Task: estimate the RPBE result for Ag substituting for Si at the (011) twin boundary in MnP-type NiSi (1.51 solute atoms per nm²) (remark: not checked against measurements; the solute's site lies off the boundary plane).
Answer: segregation energy relative to the equivalent site in bulk NiSi (negative if bound), most stable site 0.07 eV